First-principles data

Er5Si3 (space group P63/mcm)
functional: r2SCAN meta-GGA
cell volume per atom: 24 Å³/atom

YAg3F7 (space group Cm)
functional: r2SCAN meta-GGA
cell volume per atom: 15 Å³/atom

MgPtTe (space group #216)
functional: r2SCAN meta-GGA
cell volume per atom: 21 Å³/atom

H2PRb (space group #15)
functional: r2SCAN meta-GGA
cell volume per atom: 23 Å³/atom